* BeCd2O3 [Cmc21]: HSE12 theoretical lowest direct band-gap energy E_dir 2.846 eV, orientationally averaged effective hole mass (harmonic average) 1.295 m_0
* MgSbSe2I [C2/m], (010) surface, 4.0 Å film: HSE theoretical lowest direct band-gap energy E_dir 2.925 eV
* Al2Ga3N2Sb3(010) slab [Cm], 7.7-Å-thick slab: DFT-LDA theoretical lowest direct band-gap energy E_dir 1.025 eV
* HgCu2GeSSe3(010) slab [Cm], 4.0-Å-thick slab: HSE12s theoretical lowest direct band-gap energy E_dir 2.171 eV